With optB86b-vdW, we obtain for FePd2Cu [Fmmm] a density of states N(E) averaged over approximately E_F ± 0.4 eV of 0.637 states/eV per atom, an electron spin polarization in an energy window around E_F of -57.26 % and a largest on-site spin moment of 3.140 Bohr magnetons. Calculations on orthorhombic ordered Rb0.6Na0.2Li0.2I [Imm2, no. 44] with hybrid DFT (HSE06) yield a ρ_calc of 3.729 g/cm³, a mean nearest-neighbour distance of 3.306 angstrom, a cell length a of 4.605 angstrom, a b of 6.313 angstrom, a cell length c of 28.21 angstrom and a mean bond length at the Li site for 5-fold coordination of 2.990 angstrom. Calculations on tetragonal ordered KMg0.5Cd0.5P [P-4m2, no. 115] with hybrid DFT (HSE06) yield a computed electronic band gap of 1.76 eV. Calculations on orthorhombic ordered Al0.5Ga0.5OCl [Pmm2, no. 25] with vdW-DF3-opt1 yield an average electron effective mass of 0.41 m0. With AM05, we obtain for orthorhombic Al2BaSe4 [Cccm, no. 66] (constrained to the BaAl2S4 lattice) a computed electronic band gap of 2.96 eV. Calculations on trigonal NaRhS2 [P-3m1, no. 164] (+1% strain applied along the [11-20] axis) with r2SCAN+D3(BJ)-ATM yield an E(ε) − E(0) of 0.736 meV per atom and a uniaxial stress σ (positive in tension) of 1.351 GPa. Calculations on cubic La3OSn [Pm-3m, no. 221] (ε_biax = +0.8% in the (001) plane) with DFT (r2SCAN) yield a cell volume per atom of 26.2 Å³ per atom. With DFT (r2SCAN), we obtain for monoclinic ordered Ga0.5Al0.5BN2 [Cm, no. 8] a formation energy from the elements of -0.95 eV per atom. With MACE-MPA-0 (machine-learned potential), we obtain for orthorhombic H2InK [Cmcm, no. 63] a formation energy from the elements of -0.16 eV per atom. With DFT (PBEsol), we obtain for triclinic ordered RuAl0.75In2.25 [P1, no. 1] (ε_biax = +2.4% in the (001) plane) (remark: without LO-TO splitting) an ω_max(Γ) of 336 cm-1. With OFR2, we obtain for cubic AgTi3 [Pm-3n, no. 223] (under biaxial strain of -3% in the (001) plane, other dimensions fixed) a density of states N(E) averaged over approximately E_F ± 0.2 eV of 1.073 states/eV per atom, an E(ε) − E(0) of 33.07 meV per atom and a mean in-plane normal stress in the tension-positive convention of -10.99 GPa. With DFT (PBEsol), we obtain for cubic Cu3Ge [Pm-3m, no. 221] a bulk resistivity at room temperature of 5.8 μΩ cm.